Calculated properties

Within r2SCAN+rVV10, the reaction Zn-O-H* + TiCl4 → Zn-O-TiCl3* + HCl (next cycle's ligand exchange; following O-H* + ZnMe2 → O-ZnMe* + CH4 and then O-ZnMe* + H2O → O-Zn(OH)* + CH4; the grafted Zn is bonded to one O and one OH of the surface) on α-cristobalite SiO2(101) with a single-silanol surface concentration of 4.9 × 10¹⁴ cm⁻² (1.63 nm² cell) (remark: other bonds change too; so low a frequency is only rough) is found to have a lower bound on the transition state's imaginary frequency of 54 cm-1.
The reaction AsH* → As* + H* (decomposition of an adsorbed fragment; the group's H moves to a surface Ge atom that is two bonds from its site) bridging the two atoms of one dimer (Ge and Ge) on 2×1-reconstructed Si(001) surface with its top layer of Ge, otherwise clean (2.36 nm² cell) was studied in r2SCAN+rVV10, where its lower bound on the transition state's imaginary frequency equals 532 cm-1.
The reaction Ga(C2H5)3(g) → Ga(C2H5)2* + C2H5* (dissociative adsorption; Ga(C2H5)2 goes to the P atom and C2H5 to the In atom) at two bonded surface atoms (bare In and bare P) on clean (110)-oriented InP surface (1.47 nm² cell) was studied in r2SCAN+rVV10 (remark: so low a frequency is only rough), where its lower bound on the transition state's imaginary frequency equals 49 cm-1.
The reaction O-H* + Sn(iPr)(NMe2)3 → O-Sn(iPr)(NMe2)2* + HNMe2 (first ligand exchange) on hydroxylated α-Al2O3(0001) (15.3 bridging OH nm⁻²) (1.37 nm² cell) was studied in r2SCAN+rVV10 (remark: the saddle may be that of another motion; so low a frequency is only rough), where its lower bound on the transition state's imaginary frequency equals 39 cm-1.